r2SCAN meta-GGA run on Y2ScPt6Pd3 in C2/m finished: mean Y–neighbor distance (12 nearest neighbors) = 2.883 Å, mean Sc–neighbor distance (12 nearest neighbors) = 2.844 Å